Computed values

Compound & Case & Theory & Remark & Fermi level above the amorphous InGaZn₄O₇ VBM at which charge states 0 and -1 have equal formation energy [eV] \\
\hline
O_i point defect near the interface of a-Al₂O₃ on a-InGaZn₄O₇ & 4.4 Å deep in the amorphous Al₂O₃ measured from interface #1, number of Al bonds 3 for charge +2 e and 4 for charge -2 e & TASK & one site in one model; a metastable level in HSE06; the glass itself may hold the carrier; the defect moves or rebonds away from this site; the same calculation in HSE06 missed its lab check & 0.81 \\